Calculated properties

rev-vdW-DF2 predicts that CdN6 in P21/c has a mean electron effective mass of 3.88 m_e.

LDA gives C₁₀H₄F₂O₂S in Pnma a mean electron effective mass of 2.59 m_e.

PBEsol predicts that LiCd₂InSe₄ in I4̄2m (-1.5% biaxial strain parallel to (001)) has a mean electron effective mass of 0.13 m_e.

LMBJ predicts that 4H-germanium carbide has a mean electron effective mass of 0.40 m_e.

GLLB-SC gives SrCF in C2/m (-1.5% biaxial strain parallel to (001)) a mean electron effective mass of 1.00 m_e.

LDA gives ilmenite-type ZnSnO3 in R-3 (-1% uniaxial strain along [0001]) a mean electron effective mass of 0.18 m_e.

r2SCAN predicts that MgV₂O₅ in Cmcm (+2.4% [001] uniaxial strain, lateral dimensions fixed) (remark: doubtful) has a mean electron effective mass of 2.67 m_e.

r2SCAN gives MgCd4SeTe4 in R3m a mean electron effective mass of 0.13 m_e.

PBEsol gives BaLa₂MgS₅ in I4/mcm (+2% [110] uniaxial strain, lateral dimensions fixed) a mean electron effective mass of 0.47 m_e.

PBEsol gives CdCr₂SnO₆ in R3 a mean electron effective mass of 0.45 m_e.

LDA predicts that PH₄Br (phosphonium bromide) in P4/nmm has a mean electron effective mass of 0.37 m_e.

TASK gives LaClAt2 in R3m a mean electron effective mass of 8.96 m_e.

HSE06 predicts that BaCuPO₄ in I4̄ (remark: doubtful: it relaxed to a cell whose proportions differ from the given one's by over 8%) has a mean electron effective mass of 0.51 m_e.

PBEsol predicts that Na₂ZnBr₂I₂ in P1 has a mean electron effective mass of 0.34 m_e.

r2SCAN gives SrGaSiH in P3m1 (-1.2% biaxial strain parallel to (101̄0)) a mean electron effective mass of 0.28 m_e.

optB86b-vdW gives ZnBe₂S₃ in Cc a mean electron effective mass of 0.40 m_e.

r2SCAN+D3(BJ) gives C₆H₄F₄Br₂N₂ in P1̄ (lattice parameters set to C₆H₄F₄I₂N₂ values) (remark: doubtful) a mean electron effective mass of 6.51 m_e.

PBEsol gives Sr₂SiGeH₁₂ in R3̄m (biaxially strained by +2.4% in the (0001) plane, cell otherwise fixed) a mean electron effective mass of 0.30 m_e.

HLE16 predicts that Rb₂SCl₄Br₂ in I4/mmm has a mean electron effective mass of 1.04 m_e.

r2SCAN+D3(BJ) gives SnBr₂I₂ in C2/c (under 1.5 GPa pressure) (remark: doubtful) a mean electron effective mass of 1.53 m_e.

r2SCAN+rVV10 gives Mo4Se3Te5 in Cm a mean electron effective mass of 0.64 m_e.

rVV10 gives GeH₃Br in Cmc2₁ a mean electron effective mass of 0.45 m_e.

HSE06 predicts that BeMg₇S₆Se₂ in P3m1 has a mean electron effective mass of 0.26 m_e.

BEEF-vdW gives Cu₄Zn₂SiGeS₈ in C2 a mean electron effective mass of 0.22 m_e.

r2SCAN+D3(BJ) predicts that C₁₀H₆Tl₂F₄N₄ in C2/m (under 4 GPa pressure) has a mean electron effective mass of 1.29 m_e.

r2SCAN predicts that ScZrNO₂ in I2₁2₁2₁ has a mean electron effective mass of 0.61 m_e.

vdW-DF2 predicts that tetragonal potassium niobate (+3.6% shear deformation between [110] and [001]) (remark: doubtful: the cells may differ in a second way, such as a distortion that only some of them made, so their differences needn't come from the stated change) has a mean electron effective mass of 0.60 m_e.

GLLB-SC predicts that In₃GaP₄ in Amm2 (+2.25% biaxial strain parallel to (001)) has a mean electron effective mass of 0.08 m_e.

HSE06 predicts that RbTaBr₆ in R3̄m (lattice parameters set to RbTaCl₆ values) has a mean electron effective mass of 1.10 m_e.

PBEsol gives Mg4Sn3GeAs8 in P1 (-1% uniaxial strain along [001]) a mean electron effective mass of 0.06 m_e.

PBEsol predicts that BeZn₅Se₂Te₄ in P3m1 has a mean electron effective mass of 0.12 m_e.

LDA gives hexagonal close-packed argon (under 1 GPa pressure) a mean electron effective mass of 0.47 m_e. As measured, Ar (solid, Fm-3m) at ambient pressure has an electron mass of 0.5 m_e (from Wannier series of Xe impurity, impurity exciton spectra).